First-principles data

According to r2SCAN+rVV10, Fe_3 cluster on low-cristobalite SiO2(101) with 4.9 single silanol groups per square nanometre (most favorable lying-down configuration) (remark: may include a change of the surface itself) has a r_min(Fe-Fe) within the cluster of 2.19 Å, a d_min to surface O of 2.09 Å, a cluster charge by Bader (QTAIM) partitioning of 0.21 e, a cluster net spin magnetic moment from Hirshfeld analysis of 9.7 μ_B and a metal–support adhesion energy of the whole cluster, with the free cluster held in its adsorbed shape (positive if bound) of 1.35 eV.

At the PBEsol level, the band of the bend of OH bonded to Hf and La (mixed with the bend of OH bonded to three La; one mode per cell) at the reacting site after the step O-HfCl3* + H2O → O-HfCl2(OH)* + HCl (earlier: HfCl4 binds at O-H and loses Cl as HCl) on hydroxylated hexagonal La2O3(0001) with 10.0 × 10¹⁴ OH per cm² (computational cell 1.2 nm² in area) (remark: not checked against measurements; one of several forms of this termination; the product may have lower forms; less sure, as it couples to atoms that were held; rough, from few k-points) shows an infrared intensity per cell, sum of the two in-plane polarizations of 270 km/mol.